Calculations on an O atom (bonded to 1 In, 1 Ga and 2 Zn; 2.36 Å from the defect) at interstitial H (charge +1; as a hydroxyl; nearest metals Ga at 2.4 Å, Zn at 2.5 Å, Zn at 2.6 Å, In at 2.9 Å and Zn at 2.9 Å) in InGaZnO₄ (amorphous, quench rate = 270 K/ps) with r²SCAN (remark: such values missed their lab check; a learned potential made the glass; includes a lasting rearrangement of the glass) yield a ¹⁷O NMR quadrupolar coupling parameter C_Q of 3.55 MHz and an asymmetry ηQ of the quadrupole coupling tensor of 0.47.